## RbPd2Se3 in R-3m
r2SCAN+rVV10 results
formation energy: -0.7 eV atom⁻¹

## Ba2EuReO6 in Fm-3m
r²SCAN results
Eu spin moment magnitude (with SOC): 6.24 μ_B
Re spin moment magnitude (with SOC): 0.66 μ_B
net spin magnetisation including spin-orbit coupling: 7.91 μB per formula unit

## RbAmO2 in P63/mmc
r²SCAN results
real part of the relative permittivity at 633 nm: 4.8
imaginary relative permittivity (2nk) at 633 nm: 0.93

## tetragonal Mg₂TiO₄ (magnesium orthotitanate) in P4₁22, #91
r²SCAN results
me* (∥ ab): 11 m_e
effective electron mass in the c direction: 2.7 m_e

## Ti2GaAl6 in C2/m
r²SCAN results
reflectivity at 450 nm: 59 %
reflectivity at 550 nm: 60 %
reflectivity at 633 nm: 61 %
reflectivity at 650 nm: 61 %

## monoclinic AlGeSc₂ in P2₁/m, #11
r²SCAN results
unscreened free-carrier plasma energy ħω_p: 3.21 eV
minimum Drude plasma frequency over polarization directions: 1.93 eV
first (lowest) plasmon energy: 15.05 eV
solar absorptivity of the opaque material: 51 %
luminous transmittance of a 10 nm thick film: 29 %
hyperbolic window width: 0.00 eV

## tetragonal HfScZn in I4mm, #107
r²SCAN results
calculated band-gap energy: 0.0 eV

## LiAgPuS3 in P21/m
r2SCAN shifted to the HSE06 gap results
calculated blueshift of the absorption onset from the bandgap: 0.28 eV
photon energy hν at the 10 per micron onset of direct absorption: 1.36 eV
α at 589 nm (direct transitions only): 21 per μm
photovoltaic efficiency limit of a 0.5 μm film from direct optical transitions: 23.7 %